v2-sregTM predicts that SrRu2GeAs (I4mm, No. 107) (+3% biaxial strain parallel to (001)) has a calculated band gap of 0.00 eV.